orthorhombic AlCu2Pt3 (Cmmm, orthorhombic) / r²SCAN / θD from the mean sound velocity 303.2 K
monoclinic SSeTe4Zn6 (Cm, monoclinic) / PBEsol / θD from the mean sound velocity 199.9 K
MgCd2SSe2 (Imm2) / PBEsol / θD from the mean sound velocity 209.3 K
orthorhombic CoGdGe3 (Cmmm, orthorhombic) / PET-OMat-S (machine-learned potential) / θD from the mean sound velocity 321.0 K